First-principles data

Rb₂Ti₂Nb₅O₁₀ [No. 139]; r2SCAN meta-GGA; volume 14.1 Å³ per atom
MgZn₂As₂ [No. 164]; r2SCAN meta-GGA; volume 19.0 Å³ per atom
Mg₂C₃ [No. 12]; r2SCAN meta-GGA; volume 10.8 Å³ per atom
Sn(OH)F [P212121]; r²SCAN+rVV10; volume 13.8 Å³ per atom
Ba₆Mg₂MnHfMo₂O₁₈ [No. 71]; r²SCAN+U; volume 13.3 Å³ per atom
Co₄NiPt [No. 5]; r2SCAN meta-GGA; volume 11.6 Å³ per atom
Y2ThNi9 [R-3m]; r2SCAN meta-GGA; volume 14.3 Å³ per atom
Ti2Os4SnGe [P4/mmm]; r2SCAN meta-GGA; volume 14.8 Å³ per atom
K₇NaSn₈O₁₂ [No. 146]; HSE06 hybrid DFT; volume 20.8 Å³ per atom
GaAlS₃ [No. 9]; r²SCAN+rVV10; volume 21.4 Å³ per atom
CaRh3Be2 [P6/mmm]; r2SCAN meta-GGA; volume 14.2 Å³ per atom
LaTa₂N₄ [No. 63]; r2SCAN meta-GGA; volume 12.4 Å³ per atom